- amorphous In-Zn oxide (In:Zn = 1:2), Zn atom (bonded to 4 O; 2.56 Å from the defect) at an O vacancy holding one H (charge -1; as H on metal; the missing O was bonded to 2 In and 2 Zn; nearest metals In at 1.9 Å, Zn at 2.1 Å, Zn at 2.1 Å, In at 2.2 Å and Zn at 3.5 Å): HSE06 on r2SCAN geometries (remark: such values missed their lab check; a learned potential made the glass; it may ionize in a larger cell; metals trap two of the electrons, and in HSE06 such forms are almost never as stable as charge +1) nuclear quadrupole coupling constant C_Q of ⁶⁷Zn -18.5 MHz
- six-coordinate site of α-AlF$_3$(01$\bar{1}$2), reaction Al* + 3 F* + 2 SiI4(g) → Al vacancy + AlFI2(g) + 2 SiFI3(g) at a top Al atom (originally bonded to 6 F), simulation cell with a 1.92 nm² cross-section parallel to the surface: ωB97M-V//r2SCAN+rVV10 (remark: r2SCAN+rVV10 missed its lab check on which materials etch) overall reaction energy, normalized per atom removed 5.02 eV
- gaseous MnBr3, name: manganese tribromide: binary-encounter-Bethe (BEB) theory on G0W0 levels//ωB97X-D3(BJ) (remark: not checked against measurements) σ$_{max}$ (total electron-impact ionization) 15.9 Å², peak position of the electron-impact ionization cross section 66 eV
- Ru(0001) (clean surface), ordered monolayer of the sulfonic acid C10H5F17O3S (R-SO3H → RSO3* + ½ H2, R = 1H,1H,2H,2H-perfluorodecyl), 2-molecule cell, 3.17 molecules/nm²: BEEF-vdW on rev-vdW-DF2 geometries (remark: this kind of calculation missed its lab check; such changes were mostly too negative) work function change upon coating -0.60 eV
- SiO$_2$(101) (α-cristobalite, 4.9 single silanols/nm²), band of the bend of OH bonded to Si (mixed with the Si-O stretch of OH bonded to Si; one mode per cell) at the reacting site before the step O-Hf(C5H5)(NMe2)(OH)* + H2O → O-Hf(C5H5)(OH)2* + HNMe2 (earlier: HfCp(NMe2)3 binds at O-H and loses NMe2 as HNMe2, then H2O replaces the grafted group's NMe2 with OH, releasing HNMe2), cell covering 1.6 square nanometres: rev-vdW-DF2 (remark: not checked against measurements) infrared intensity per cell for polarization perpendicular to the surface 76 km/mol
- polar orthorhombic (Pca21) HfO2 with Na on 6.25% of the cation sites and compensating vacancies on 4.69% of the O sites, stress-free, one quasi-random Hf30Na2O61 cell, uniform polarization reversal through the tetragonal structure: r2SCAN+rVV10 (remark: the tetragonal structure is distorted) mean anion displacement relative to the cations 0.412 Å, effective charge of an anion over its travel -1.98 e
- Ge(110) with a monolayer of H (one on each outermost Ge atom), etch step (*Ge)(*GeH)2GeH + H2(g) → (*GeH)2GeH2 + *GeH (H2 breaking the Ge-Ge back bond), computational cell spanning 1.36 nm² in the surface plane: r2SCAN+rVV10 dipole change Δμ per cell along the outward surface normal (TS minus starting surface) 0.25 e Å, shift in the cell's outward dipole moment in the adsorbed-product state, referenced to the surface before the step -0.04 e Å
- single Sb adatom at a close-packed step on vicinal Ta(110): transition-state theory on r2SCAN+rVV10 with PBEsol's prefactor (remark: this method missed its lab check on barriers; the program warned about an electronic state; the slab's magnetism may be an artefact) downhill hop rate across the step edge, per path, 25 °C 7.9e-06 s⁻¹, downhill hop rate across the step edge, per path, 100 °C 0.025 s⁻¹, downhill hop rate across the step edge, per path, 250 °C 240 s⁻¹, downhill hop rate across the step edge, per path, 400 °C 40000 s⁻¹
- (0001) surface of β-Si$_3$N$_4$ bearing 6.0 NH$_2$ and 6.0 NH per square nanometer, band of the antisymmetric Si-C stretch of CH3 bonded to Si (mixed with the rock of CH3 bonded to Si; 2 modes per cell) at the reacting site after the step N-H* + SiMe3Cl → N-SiMe3* + HCl, cell covering 1.5 square nanometres: r2SCAN+rVV10 (remark: not checked against measurements; the product may have lower forms; less sure, as it couples to atoms that were held) infrared intensity per cell for polarization perpendicular to the surface 1.2 km/mol
- loss of one H atom from adsorbed CH$_3$NH to the Pt(111) surface, leaving CH$_3$N* and H*: harmonic transition-state theory on optB88-vdW//rev-vdW-DF2 (remark: the same calculation in rev-vdW-DF2 missed its lab check on barriers) log10 of the forward rate constant in s⁻¹ at 200 °C 2.7, log10 of the forward rate constant in s⁻¹ at 300 °C 4.6, log10 of the forward rate constant in s⁻¹ at 400 °C 5.9, log10 k$_b$ (s⁻¹ per site, unit coverages) at 300 °C 1.2
- aqueous-phase B–O hydrolysis of the borosilicate glass model B(OH)$_2$–OSi(OH)$_3$ with H$_3$O⁺ as the acid, with 4 extra explicit water molecules and 1 M etchant, via an associative route: ωB97M-V/C-PCM//B3LYP-D4 (remark: this method missed its lab check; in ωB97M-V/SMD it lies below a neighboring minimum, so is no barrier from that side; probably too high, as the hydronium must stay beside the bond) free energy of the hydrogen-transfer transition state TS2 with respect to the isolated reactants at 25 °C 65.3 kJ mol⁻¹
- Ni$_3$Si (#221), Br bound to the Ni vacancy, 11 Ni and 1 Si neighbouring Br, after migration of one Si from its own sublattice to that of Ni: RPBE on rescaled r2SCAN geometries (remark: not checked against measurements; the small cell strains the interstitial, raising its energy) binding energy of interstitial bromine to the vacancy excluding ZPE (positive for attraction) 3.94 eV, Br–vacancy binding energy (relative to interstitial Br, positive for attraction, with r2SCAN ZPE correction) 3.95 eV
- CuBe (#221), pure shear stress on the (112) plane in the [$\bar{1}$$\bar{1}$1] direction: DFT-PBEsol true shear stress at a shear strain of 1.4% 0.62 GPa, true shear stress at a shear strain of 3.5% 1.41 GPa, true shear stress at a shear strain of 7% 2.44 GPa, true shear stress at a shear strain of 10.5% 3.07 GPa, true shear stress at a shear strain of 14% 3.37 GPa, true shear stress at a shear strain of 17.5% 3.84 GPa
- reaction Cu(hfac)(cod)* → Cu(CF3C(O)CC(CF3)O)(cod)* + H* on Al-terminated θ-CuAl2(001) precovered with 15.9 Al per nm², 1.83 nm² cell, cod: 1,5-cyclooctadiene, hfac: hexafluoroacetylacetonate: optB88-vdW//rev-vdW-DF2 (remark: the same calculation in rev-vdW-DF2 missed its lab check on clean surfaces' barriers; the surface itself rearranges; the clean surface was searched harder than the layer; it binds differently on the clean surface) ΔE$_{TS}$ relative to the clean surface (gas-phase reference for both) 0.53 eV
- bare β-Ga2O3(010), ordered monolayer of the phosphonic acid C6H7O3P (R-PO(OH)2 → RPO3H* + H*, R = phenyl, H* on a surface anion), 1.46 molecules per nm², 1 per cell: rev-vdW-DF2 (remark: this kind of calculation missed its lab check; such changes were mostly too negative; protons moved, so the layer isn't quite the equation's product) Φ$_{coated}$ − Φ$_{uncoated}$ (step in E$_{vac}$ at zero band bending) 0.68 eV
- WS$_2$, knocked-on sulfur atom, 2H structure, 3-fold W coordination, 150 atoms per simulation cell, 0 K, r2SCAN+rVV10 lattice, initial velocity ≈3° from [10$\bar{1}$0] and 65° from one of the atom's outgoing bond vectors, along a line missing the W 3.7 Å ahead by 1.4 Å, single 24.8 eV recoil event: r2SCAN molecular dynamics (remark: may be off, as a trajectory didn't conserve energy well) distance between the recoiling atom and its original site 39.51 fs into the recoil 3.34 Å, distance between the recoiling atom and its original site 59.72 fs into the recoil 4.32 Å, distance between the recoiling atom and its original site 88.88 fs into the recoil 5.33 Å, distance between the recoiling atom and its original site 132.43 fs into the recoil 5.81 Å, distance between the recoiling atom and its original site 197.79 fs into the recoil 6.14 Å, distance between the recoiling atom and its original site 295.59 fs into the recoil 5.50 Å
- a-In-Zn-O (cation ratio In:Zn = 5:1), O atom (bonded to 3 In; 3.23 Å from the defect) at an O vacancy holding two H (charge 0; as two H on metals; the missing O was bonded to 3 In; nearest metals In at 1.8 Å, In at 2.2 Å, In at 2.3 Å, In at 3.1 Å and In at 3.3 Å): LAK on r2SCAN geometries (remark: such values missed their lab check; a learned potential made the glass; includes a lasting rearrangement of the glass) ¹⁷O quadrupolar coupling constant C_Q 2.86 MHz
- the gas-phase ion-pair formation e⁻ + TiCl2(NEtMe) → TiCl(NEtMe)⁺ + Cl⁻ + e⁻: CCSD(T)//ωB97X-D3(BJ) (remark: not checked against measurements) thermochemical threshold E$_{th}$(0 K) 7.71 eV
- (0001) surface of α-Al$_2$O$_3$, hydroxylated with 15.3 bridging OH per nm², reaction O-H* + SiMe(OMe)3 → O-SiMe(OMe)2* + MeOH (first ligand exchange), calculated in a cell of 1.37 square nanometers: r2SCAN+rVV10 (remark: not checked against measurements) adsorption energy E$_{ads}$ of the reactant (negative = exothermic) -0.87 eV, overall reaction energy ΔE (isolated reactants → isolated products) -0.37 eV, reaction energy at the best site found, after byproduct desorption and relative to the separated reactants -0.54 eV, relative energy of the adsorbed product state before desorption (separated reactants = 0) -1.05 eV, energy required to desorb the gaseous product 0.68 eV
- 2H-AlN, pair made of a hafnium-for-aluminum substitution and the nitrogen self-interstitial, charge 0, Cs symmetry, local vibrational mode: the only one: DFT-r2SCAN fraction of the mode's kinetic energy localized on the defect's N atom 0.46, modal KE fraction (N neighbor, 1.49 Å from defect N) 0.45, fractional contribution to the kinetic energy of the mode from one aluminum atom located 1.78 Å from the defect nitrogen 0.03, angle between the c axis and the displacement of the defect N atom 75 degrees
- V_O–H complex near the a-HfO$_2$/a-SiO$_2$ interface, d$_{int}$ = 1.5 Å (in a-SiO$_2$, from interface #1): DFT-HSE06 (remark: one site in one model) net magnetic moment (spin only) in charge state +1 0.00 Bohr magnetons, nearest-neighbor distance of the H atom, to Si, charge state +1 1.495 Å, intrinsic atomic orbital charge, H atom, q = +1 -0.18 e
- an O vacancy with added N near the interface of amorphous HfO2 on amorphous In3GaZn2O8, 0.5 Å into the amorphous In3GaZn2O8 from interface 1: DFT-r2SCAN (remark: one site in one model; the glass itself may hold the carrier; the passivant doesn't stay bonded at the defect; includes a wider rearrangement of the stack; the same calculation in HSE06 missed its lab check) defect level (+5/0) above E$_V$ of a-In$_3$GaZn$_2$O$_8$ 0.64 eV
- low-density a-InGaZnO$_4$ (ρ = 5.24 g/cm³), O atom (bonded to 2 In and 2 Zn; 3.17 Å from the defect) at an O vacancy with one H 2.1 Å away (charge -1; as H on metal; the missing O was bonded to 2 Ga and 1 Zn; the metals nearest to the vacant site are Ga at 1.4 Å, Ga at 1.4 Å, Zn at 1.9 Å, Ga at 3.8 Å and In at 3.8 Å): LAK on r2SCAN geometries (remark: such values missed their lab check; a learned potential made the glass; metals trap two of the electrons, and in HSE06 such forms are almost never as stable as charge +1) ¹⁷O quadrupolar coupling constant C_Q 2.24 MHz
- gaseous TaO2F, name: fluorodioxotantalum: binary-encounter-Bethe (BEB) theory on G0W0 levels//ωB97X-D3(BJ) (remark: not checked against measurements) total ionization cross section at an incident electron energy of 12 eV 0.0787 Å², total ionization cross section at an incident electron energy of 15 eV 0.924 Å², total ionization cross section at an incident electron energy of 20 eV 2.76 Å², total ionization cross section at an incident electron energy of 30 eV 5.37 Å², total ionization cross section at an incident electron energy of 50 eV 7.83 Å², total ionization cross section at an incident electron energy of 70 eV 8.73 Å²
- a-InGaZnO (In:Ga:Zn = 2:1:3), Zn atom (bonded to 4 O at 1.90 to 2.04 Å), undefected host, quenched structure no. 3: r2SCAN with semicore states (remark: such values missed their lab check; a learned potential made the glass) nuclear quadrupole coupling constant C_Q of ⁶⁷Zn 23.4 MHz
- PtAl$_2$ (#225), fluorite structure, [100] tension at a constant hydrostatic pressure of 8 GPa, other stress components relaxed, stress and strain relative to the hydrostatic state: DFT-r2SCAN (remark: past the first instability in r2SCAN) length of the most stretched Al–Al bond at 10% tensile strain 3.190 Å, length of the most stretched Al–Al bond at 12.5% tensile strain 3.263 Å, length of the most stretched Al–Al bond at 15% tensile strain 3.335 Å, length of the most stretched Al–Al bond at 17.5% tensile strain 3.408 Å, length of the most stretched Al–Al bond at 20% tensile strain 3.480 Å, length of the most stretched Al–Al bond at 22.5% tensile strain 3.553 Å
- the reaction Ni(EtCp)2* → Ni(cyclo[C(CHCH3)CHCHCHCH])(EtCp)* + H* on Ni/Si-terminated NiSi(111) precovered with 7.8 Ni per nm², 1.54 nm² cell: rev-vdW-DF2 (remark: this method missed its lab check on clean surfaces' barriers; the clean surface was searched harder than the layer; it binds differently on the clean surface) ΔE$_{TS}$ relative to the clean surface (gas-phase reference for both) -0.60 eV
- Mg substituting for Rh at the Σ3 (112)[1$\bar{1}$0] symmetric tilt grain boundary in RhAl with the CsCl structure, one segregated atom for every 0.87 nm² of boundary: DFT-PBEsol (remark: not checked against measurements) Δ(2γ_int) per solute atom in the Rice-Wang model, solute at its most stable site on either fracture surface (negative = embrittling) -1.93 eV
- reaction Ru(Me-amd)2(CO)2* → Ru(CH3NC(CH3)NCH2)(Me-amd)(CO)2* + H* on Al-terminated RuAl(100) precovered with 1.9 Me-amd per nm², 1.61 nm² cell, Me-amd: N,N'-dimethylacetamidinate: harmonic transition-state theory on RPBE//rev-vdW-DF2 (remark: may be too fast, as any rise to the separated fragments isn't counted; the reactant is unbound in this method, so this means little) log10 of the forward rate constant in s⁻¹ at 200 °C 1.9, log10 of the forward rate constant in s⁻¹ at 300 °C 3.9, log10 of the forward rate constant in s⁻¹ at 400 °C 5.3
- HfZrO4 (Pc), Cr on Hf's site, polar orthorhombic phase, Hf and Zr in alternate (001) planes, charge -2, spin 2, about C1 symmetry, nucleus: O with 1 Cr at 2.05 Å, 1 Hf at 2.07 Å and 1 Zr at 2.07 Å, 2.05 Å from the atom with the most spin: r2SCAN on HSE06 geometries eQV_zz/h at the ¹⁷O nucleus 1.57 MHz, net unpaired spin inside the atomic Voronoi polyhedron 0.028 electrons
- V_O–S complex near the a-HfO$_2$/a-In$_2$O$_3$ interface, d$_{int}$ = 2.4 Å (in a-In$_2$O$_3$, from interface #1): DFT-HSE06 (remark: one site in one model; its depth differs with its charge; this method missed its lab check) isotropic O-17 hyperfine coupling constant of the atom with the largest spin density, charge state +1 -83.7 MHz
- RuSi (Pm-3m), Ar trapped at a vacancy of Ru: DFT-r2SCAN (remark: not checked against measurements; the small cell strains the interstitial, raising its energy) log10 of the vacancy-to-host-atom ratio at which half of the argon is trapped at 100 °C -61.8, log10 of the vacancy-to-host-atom ratio at which half of the argon is trapped at 400 °C -33.9, log10 of the vacancy-to-host-atom ratio at which half of the argon is trapped at 800 °C -21.0